First-principles data

compound, symmetry, case, theory, remark, result
YMg2B6, P2/m, -, PBEsol, -, length of lattice vector a 3.151 angstrom; lattice constant b 3.653 angstrom; lattice parameter c 8.239 angstrom
HfZr, P-6m2, "(11-20) surface, 9.6 Å film", PBE, -, work function 3.2 eV
Si6C5Ge, Pmm2, "neutral C vacancy (V_C) (site 1 of 3), supercell size: 48 atoms, reference: pure elements", r2SCAN, -, formation energy E_f 3.5 eV
ordered Hf0.25Ti0.75O2, Cmmm, -, WC, -, cell volume per atom 11 Å³ per atom
L12 ScPt3, Pm-3m, "(111) surface, 4.6 Å film", PBE, -, work function 4.8 eV
Li11Mg, P-6m2, "neutral B interstitial, 48-atom cell", PBEsol, -, maximum atomic displacement in the host lattice 0.112 angstrom
Mg3STe2 (11-20), P3m1, 4.4 Å thin film, PBEsol, -, nearest-neighbor distance averaged over all atoms 2.548 angstrom; geometric slab thickness excluding atomic radii 3.060 angstrom; minimum distance between any two atoms 2.348 angstrom
SnHfSe4, P2/m, -, PET-OMAD-S (machine-learned potential), doubtful: it includes the strain energy of another functional's geometry, formation energy -0.8 eV atom⁻¹